First-principles data

Compound, Space group, System, Method, Result
LaCrIrO6, "P312, No. 149", -, r²SCAN, r2SCAN saturation magnetization μ_0M_s 0.00 T
WReSi, "Pnma, No. 62", NM calculation, r²SCAN, enthalpy of formation -0.02 eV atom⁻¹